We ran r²SCAN on Rh4Ir4Pt in I4/mmm and found that its field gradient Vzz (Rh) is 0.85 ×10²¹ V/m² and its field gradient's asymmetry (Rh) is 0.50.

We ran r²SCAN on SrZn3In in I4mm and found that its field gradient Vzz (Sr) is 1.73 ×10²¹ V/m², its field gradient's asymmetry (Sr) is 0.00, its quadrupole coupling size (Sr) is 12.8 MHz, its highest NQR line (Sr) is 2.13 MHz, its field gradient Vzz (In) is 1.88 ×10²¹ V/m² and its field gradient's asymmetry (In) is 0.00.

We ran r²SCAN on YPd2Sn2 in I4/mmm and found that its field gradient Vzz (Sn) is 8.56 ×10²¹ V/m² and its field gradient's asymmetry (Sn) is 0.00.

When HoNiGa in Pnma is calculated with r²SCAN, the field gradient Vzz (Ni) is 4.33 ×10²¹ V/m², the field gradient's asymmetry (Ni) is 0.43, the quadrupole coupling size (Ni) is 17.0 MHz, the highest NQR line (Ni) is 8.73 MHz, the field gradient Vzz (Ga) is 5.78 ×10²¹ V/m² and the field gradient's asymmetry (Ga) is 0.06.

When LaYIn2Se4 in P2/m is calculated with r2SCAN+rVV10, the field gradient Vzz (La) is 3.20 ×10²¹ V/m², the field gradient's asymmetry (La) is 0.71, the quadrupole coupling size (La) is 15.9 MHz, the highest NQR line (La) is 3.23 MHz, the field gradient Vzz (Y) is 1.15 ×10²¹ V/m² and the field gradient's asymmetry (Y) is 0.20.

We ran r²SCAN on ScCu3Zn6 in P21/c and found that its field gradient Vzz (Sc) is 3.31 ×10²¹ V/m², its field gradient's asymmetry (Sc) is 0.64, its quadrupole coupling size (Sc) is 17.6 MHz and its highest NQR line (Sc) is 3.61 MHz.

When ZrTiAl in Cmcm is calculated with r²SCAN, the field gradient Vzz (Zr) is -0.66 ×10²¹ V/m², the field gradient's asymmetry (Zr) is 0.13, the quadrupole coupling size (Zr) is 2.79 MHz, the highest NQR line (Zr) is 0.834 MHz, the field gradient Vzz (Ti) is 1.34 ×10²¹ V/m² and the field gradient's asymmetry (Ti) is 0.32.

We ran r2SCAN+rVV10 on Cs2PdAuBr6 in I4/mmm and found that its field gradient Vzz (Cs) is 0.67 ×10²¹ V/m², its field gradient's asymmetry (Cs) is 0.00, its quadrupole coupling size (Cs) is 0.055 MHz and its highest NQR line (Cs) is 0.012 MHz.

We ran r2SCAN+U on ZnFeSnO4 in P4122 and found that its field gradient Vzz (Sn) is 2.81 ×10²¹ V/m² and its field gradient's asymmetry (Sn) is 0.53.

We ran r2SCAN+U on Sc3MoO7 in C2221 and found that its field gradient Vzz (Mo) is -9.92 ×10²¹ V/m², its field gradient's asymmetry (Mo) is 0.63, its quadrupole coupling size (Mo) is 5.28 MHz and its highest NQR line (Mo) is 1.48 MHz.

When Nb3MnB7 in Cmcm is calculated with r²SCAN, the field gradient Vzz (Mn) is 3.32 ×10²¹ V/m², the field gradient's asymmetry (Mn) is 0.68, the quadrupole coupling size (Mn) is 26.5 MHz and the highest NQR line (Mn) is 7.39 MHz.

We ran r²SCAN on TlLa(CO3)2 in C2/c and found that its field gradient Vzz (Tl) is -5.05 ×10²¹ V/m², its field gradient's asymmetry (Tl) is 0.43, its field gradient Vzz (La) is -5.43 ×10²¹ V/m², its field gradient's asymmetry (La) is 0.98, its quadrupole coupling size (La) is 27.0 MHz and its highest NQR line (La) is 5.20 MHz.